The band of the bend of OH bonded to two Zn (mixed with the bend of OH bonded to Ga; the higher in wavenumber of 2 such; one mode per cell) at the reacting site before the step O-SiH2(NEt2)* + H2O → O-SiH2(OH)* + HNEt2 (earlier: SiH2(NEt2)2 binds at O-H and loses NEt2 as HNEt2) on amorphous InGaZnO4 with 6.9 OH per nm² (1.2 nm² cell) was studied in r2SCAN+rVV10 (remark: not checked against measurements; one small patch, and a learned potential made the glass), where its infrared intensity (per cell, field normal to the surface) equals 3.7 km/mol. The band of the bend of OH bonded to Si (one mode per cell) at the reacting site after the step O-H* + Hf(OEt)4 → O-Hf(OEt)3* + EtOH on hydroxylated (101) face of α-cristobalite SiO<sub>2</sub> with 4.9 OH nm⁻² present as single silanols (slab model with a cell area of 1.6 nm²) was studied in rev-vdW-DF2 (remark: not checked against measurements; the product may have lower forms), where its infrared intensity (per cell, field normal to the surface) equals 1.4 km/mol. The band of the rock of CH3 bonded to N (mixed with the rock of CH3 bonded to C; the higher in wavenumber of 2 such; 2 modes per cell) at the reacting site before the step N-Hf(NH2)(NEtMe)2* + NH3 → N-Hf(NH2)2(NEtMe)* + HNEtMe (earlier: Hf(NEtMe)4 binds at N-H and loses NEtMe as HNEtMe, then NH3 replaces the grafted group's NEtMe with NH2, releasing HNEtMe) on β-Si<sub>3</sub>N<sub>4</sub>(0001) with NH<sub>2</sub> and NH coverages of 6.0 and 6.0 nm⁻² (slab model with a cell area of 1.5 nm²) was studied in r2SCAN+rVV10 (remark: not checked against measurements), where its infrared intensity (per cell, field normal to the surface) equals 13 km/mol. Within rev-vdW-DF2, the band of the scissor of CH2 bonded to C and N (mixed with the antisymmetric deformation of CH3 bonded to C; 3 modes per cell) at the reacting site after the step Si-H* + Hf(NEt2)4 → Si-Hf(NEt2)3* + HNEt2 on H-terminated Si(100)-(2×1) (one H per dimer atom) (slab model with a cell area of 1.2 nm²) (remark: not checked against measurements; the product may have lower forms) is found to have an infrared intensity (per cell, field normal to the surface) of 1.1 km/mol. Within PBEsol, the band of the up-and-down vibration of H bonded to three Mo (mixed with the in-plane vibration of H bonded to three Mo; 2 modes per cell) at the reacting site after the step H2 → H* + H* (H2 dissociates at a bond to H) on Mo(110)-(2×1)-O with O in threefold hollows at half-monolayer coverage (slab model with a cell area of 1.1 nm²) (remark: not checked against measurements; the product may have lower forms) is found to have an infrared intensity (per cell, field normal to the surface) of 1.6 km/mol. Within PBEsol, the band of the N-C stretch of CH3 bonded to N (mixed with the C-C stretch of CH3 bonded to C; the 3rd highest in wavenumber of 3 such; 2 modes per cell) at the reacting site after the step N-H* + Hf(NEtMe)4 → N-Hf(NEtMe)3* + HNEtMe on AlN(10-10) slab with a single H adsorbed on every top-layer N and a single NH<sub>2</sub> on every top-layer Al (slab model with a cell area of 0.9 nm²) (remark: not checked against measurements; the product may have lower forms; rough, from few k-points) is found to have an infrared intensity (per cell, summed over both in-plane directions) of 240 km/mol. The band of the rock of CH3 bonded to N (mixed with the rock of CH3 bonded to C; the lower in wavenumber of 2 such; 4 modes per cell) at the reacting site after the step Ge-H* + Hf(NEtMe)4 → Ge-Hf(NEtMe)3* + HNEtMe on H-terminated Ge(100)-(2×1) (one H per dimer atom) (slab model with a cell area of 1.3 nm²) was studied in rev-vdW-DF2 (remark: not checked against measurements; the product may have lower forms), where its infrared intensity (per cell, field normal to the surface) equals 0.9 km/mol. The band of the antisymmetric N-H stretch of NH2 bonded to N and Rh (one mode per cell) at the reacting site after the step N2H4 → NHNH2* + H* (N2H4 dissociates at a bond to H) on clean Rh(111) (slab model with a cell area of 1.0 nm²) was studied in PBEsol (remark: not checked against measurements; the product may have lower forms), where its infrared intensity (per cell, field normal to the surface) equals 0.0 km/mol. The band of the umbrella of CH3 bonded to Al (one mode per cell) at the reacting site after the step AlMe2(OiPr) → AlMe(OiPr)* + Me* on clean Ru(0001) (slab model with a cell area of 1.0 nm²) was studied in PBEsol (remark: not checked against measurements; the product may have lower forms), where its infrared intensity (per cell, field normal to the surface) equals 6.0 km/mol. Within PBEsol, the band of the bend of OH bonded to two Al (2 modes per cell) at the reacting site before the step O-H* + O-Hf(OH)3* → (O)2Hf(OH)2* + H2O (earlier: HfCl4 binds at O-H and loses Cl as HCl, then H2O replaces the grafted group's Cl with OH, releasing HCl (three times)) on hydroxylated α-Al<sub>2</sub>O<sub>3</sub>(0001) slab bearing 15.3 bridging OH per square nanometer of surface (slab model with a cell area of 1.4 nm²) (remark: not checked against measurements) is found to have an infrared intensity (per cell, field normal to the surface) of 20 km/mol. The band of the rock of CH3 bonded to Si (the highest in wavenumber of 3 such; one mode per cell) at the reacting site after the step SiMe3* → SiMe2* + Me* (earlier: SiMe3(NMe2) dissociates at its bond to NMe2) on clean Ir(111) (slab model with a cell area of 1.0 nm²) was studied in rev-vdW-DF2 (remark: not checked against measurements; the product may have lower forms), where its infrared intensity (per cell, field normal to the surface) equals 23 km/mol. The band of the Hf-Cl stretch of Cl bonded to Hf (one mode per cell) at the reacting site after the step N-H* + HfCl4 → N-HfCl3* + HCl on GaN(10-10) slab with a single H adsorbed on every top-layer N and a single NH<sub>2</sub> on every top-layer Ga (slab model with a cell area of 1.0 nm²) was studied in PBEsol (remark: not checked against measurements; the product may have lower forms), where its infrared intensity (per cell, field normal to the surface) equals 32 km/mol. Within PBEsol, the band of the rock of CH3 bonded to Si (mixed with the antisymmetric Si-C stretch of CH3 bonded to Si; the 2nd highest in wavenumber of 3 such; 2 modes per cell) at the reacting site after the step SiMe3Cl → SiMe3* + Cl* on adsorbate-free (-111) face of monoclinic-phase HfO<sub>2</sub> (slab model with a cell area of 1.3 nm²) (remark: not checked against measurements; the product may have lower forms) is found to have an infrared intensity (per cell, field normal to the surface) of 0.6 km/mol.